Calculated properties

formula  case  theory  remark  Gibbs energy of reaction at 700 K and 1 bar [kJ/mol]
gas-phase reaction Ir(Me-amd)3 + H2O → Ir(OH)(Me-amd)2 + HMe-amd  Me-amd: N,N'-dimethylacetamidinato  ωB97M-V//PBE0-D3(BJ)  not checked against measurements  89